{"formula": "cubic In₂O₃", "case": "molybdenum–silicon defect pair (MoIn–SiIn), charge +2, spin 1, on the In site with 6 O at a mean 2.19 Å and the In site with 6 O at a mean 2.19 Å, about C1 symmetry, nucleus: In with 6 O at 2.13 to 2.29 Å, 3.34 Å from the atom with the most spin", "xc": "HSE06", "quadrupolar coupling constant CQ of ¹¹⁵In [MHz]": 115, "asymmetry parameter of the electric-field-gradient (EFG) tensor": 0.87, "site spin magnetisation (Voronoi-cell integration) [electrons]": 0.010, "spin-up minus spin-down s occupation in the atom's PAW sphere [electrons]": 0.008, "integrated p spin density inside the atomic PAW sphere [electrons]": 0.004}
{"formula": "protolysis of Nb(N(CH₃)₂)5 by H₂O₂ in the gas phase, giving Nb(N(CH₃)₂)4(OOH) and HN(CH₃)₂", "xc": "ωB97M-V//ωB97X-D3(BJ)", "remark": "this method missed its lab check on transition metals' reaction enthalpies", "enthalpy change from reactants to products at 298 K [kJ/mol]": -72.6, "reaction Gibbs free energy (T = 100 °C, p = 1 bar) [kJ/mol]": -80.1, "reaction Gibbs free energy (T = 200 °C, p = 1 bar) [kJ/mol]": -81.6, "reaction Gibbs free energy (T = 300 °C, p = 1 bar) [kJ/mol]": -83.0, "reaction Gibbs free energy (T = 400 °C, p = 1 bar) [kJ/mol]": -84.3}
{"formula": "Cu", "sg": "Fm3̄m", "case": "cleavage fracture on a (100) plane decorated with Ge_Cu substitutional defects, germanium sheet concentration 3.92/nm², equivalent to 1 in every 4 primitive planar cells, neutral supercell, split at an interlayer distance of 1.79 Å", "xc": "r2SCAN+rVV10 on r2SCAN geometries", "remark": "the same calculation in r2SCAN missed its lab check", "segregation energy per Ge atom from the bulk to the relaxed fracture surface (negative for an embrittler) [eV]": -0.81, "relative change in relaxed work of separation with respect to the pure crystal [%]": -12.4}
{"formula": "bare tetragonal W2N(001), of the β-Mo2N type", "case": "in the lower form that is left once adsorbed OH is removed", "xc": "r2SCAN+rVV10", "remark": "the clean slab may have lower forms; the surface is metastable, as it has a lower form", "WF [eV]": 3.88}
{"formula": "bare (101̄0)-oriented GaN surface", "case": "ordered monolayer of the thiol C4H10S (R-SH → RS* + H*, R = butyl, H* on a surface anion)", "xc": "r2SCAN+rVV10 on rev-vdW-DF2 geometries", "remark": "not checked against measurements; a small difference, which magnifies errors", "reaction energy per additional molecule as coverage goes from 2.43 to 3.04 nm⁻² (negative if favourable) [eV]": -3.3, "reaction energy per additional molecule as coverage goes from 3.04 to 4.06 nm⁻² (negative if favourable) [eV]": -2.9}
{"formula": "distorted cubic TaN(100) without adsorbates", "case": "C atom (bonded to H and 2 C, and to Ta of the surface; C-C 1.47 to 1.57 Å, C-surface Ta 2.28 Å) of intact adsorbed MgCp2, 0.65 nm⁻² coverage", "xc": "r2SCAN ΔSCF on r2SCAN+rVV10 geometries", "remark": "its lab check passed, but had no case like this; the thin slab distorts; the surface is metastable, as it has a lower form; partly dissociated, with a bond stretched by over 18%; the slab is probably too thin, so it may be 0.4 eV off", "C 1s binding energy (referenced to the Fermi level, calibrated to one measured line) [eV]": 283.98}
{"formula": "amorphous In-Zn oxide (In:Zn = 2:1)", "case": "Zn atom (bonded to 4 O; 3.59 Å from the defect) at interstitial H (charge +1; as a hydroxyl; nearest metals Zn at 2.4 Å, Zn at 2.6 Å, In at 2.7 Å, In at 2.9 Å and In at 2.9 Å)", "xc": "r²SCAN", "remark": "not checked against measurements; a learned potential made the glass; without the cell's charged background, about 0.2 eV higher per unit of positive charge; with the core hole its sign may differ", "initial-state Zn 1s binding energy relative to the average for zinc in the defect-free film [eV]": -0.23, "initial-state Zn 1s core-level binding energy shift relative to the same atom in the defect-free structure [eV]": 0.07}
{"formula": "fluorite CaF₂", "case": "fluorine–hydrogen defect pair (Fᵢ–Hᵢ), charge 0, C3v symmetry, local vibrational mode: the 2nd highest of 4, a bend or wag of H across its bond to F, 2-fold degenerate", "xc": "HSE06 at r2SCAN's lattice", "harmonic vibrational frequency [cm^-1]": 1193}
{"formula": "amorphous In₂O₃ with one added Ca atom", "case": "EF halfway between the valence and conduction band edges", "xc": "r²SCAN", "remark": "not checked against measurements; a learned potential made the glass", "equilibrium charge state [e]": 2}
{"formula": "reaction MoCp(CO)2(NO)* → Mo(CO)2(NO)* + (Cp)* on Mo(110) precovered with 6.8 O per nm²", "case": "1.75 nm² of surface per periodic cell", "xc": "rev-vdW-DF2", "remark": "this method missed its lab check on clean surfaces' barriers; DFT didn't follow the whole path; the saddle is mainly another motion than the bond's breaking", "TS energy vs. gas-phase reactant [eV]": -1.96}
{"formula": "alpha-Al₂O₃", "sg": "R3̄c", "case": "tellurium at the oxygen position (TeO), net spin moment: 1 μB for charge +1, 0 μB for charge 0", "xc": "DD-r2SCAN", "donor level (+1/0) above Ev [eV]": 4.71, "donor level (+1/0) below Ec [eV]": 5.44}
{"formula": "zinc-blende GaP", "case": "antisite phosphorus on the gallium sublattice (PGa), net spin moment: 0 μB for charge +2, 1 μB for charge +1", "xc": "r²SCAN", "configuration coordinate displacement ΔQ for the +2/+1 transition [amu^½ Å]": 2.59, "largest shift in atomic position between the relaxed +2 and +1 charge states [Å]": 0.25}
{"formula": "aqueous [Cd(C3H2O4)(OH)(H2O)3]⁻", "case": "distorted trigonal bipyramidal, singlet, ligand bound by 1 carboxyl O; ligand, in any protonation state: malonate", "xc": "ωB97M-V/SMD//B3LYP-D4 with no outer waters", "HOMO eigenvalue [eV]": -9.619, "E_LUMO (possibly a diffuse state) [eV]": 0.554, "solvation energy ΔE_solv in implicit solvent [kJ/mol]": -318.0, "electric dipole moment with respect to the center of mass [D]": 10.98}
{"formula": "3C-SiC", "sg": "F4̄3m", "case": "magnesium at the silicon position (MgSi), 3C polytype, charge -1, spin 1/2, about C3v symmetry, nucleus: Si with 4 C at 1.82 to 1.90 Å, 3.78 Å from the atom with the most spin, mean of 6 alike", "xc": "DD-PBE0 on HSE06 geometries", "site spin magnetisation (Voronoi-cell integration) [electrons]": -0.001}
{"formula": "ordered Hf₀.₅Zr₀.₅O₂", "sg": "Pc", "case": "strontium at the hafnium position (SrHf), net spin moment: 1 μB for charge -1, 0 μB for charge -2", "xc": "HISS", "remark": "one charge is never the lowest (negative U); such values missed their lab check", "vertical emission energy for radiative electron capture at charge state -1 [eV]": 3.23, "E_opt (vertical), electron photoionization to the conduction band from charge -2 [eV]": 6.45}
{"formula": "Co at the Σ9 (114)[1-10] symmetric tilt grain boundary in fcc Rh", "case": "substituting for Rh, 3.26 solute atoms per nm²", "xc": "LDA + Landauer transport", "remark": "the same calculation in r2SCAN missed its lab check on pure metals' clean boundaries; the functionals differ widely on the added resistance; what a magnetic solute adds depends strongly on the functional; may not be converged", "AR_↑ [fΩ m²]": 0.894, "RA_↓ [fΩ m²]": 0.898}